First-principles data

crystal; case; theory; remark; In 1s binding energy shift in the initial-state approximation, relative to the In mean in the pristine film [eV]; initial-state In 1s core-level binding energy shift relative to the same atom in the defect-free structure [eV]
a-InGaZnO (In:Ga:Zn = 2:1:1); "In atom (bonded to 6 O; to 5 O without the defect; 3.33 Å from the defect) at an O vacancy holding one H (charge -1; as H on metal; the missing O was bonded to 1 Ga and 2 Zn; nearest metals Zn at 1.6 Å, Ga at 1.6 Å, Zn at 2.2 Å, Zn at 2.6 Å and In at 3.3 Å)"; r2SCAN; "not checked against measurements; a learned potential made the glass; the structure isn't a minimum in HSE06; it may ionize in a larger cell; metals trap two of the electrons, and in HSE06 such forms are almost never as stable as charge +1; without the cell's charged background, about 0.2 eV higher per unit of positive charge; with the core hole its sign may differ"; -0.54; -0.49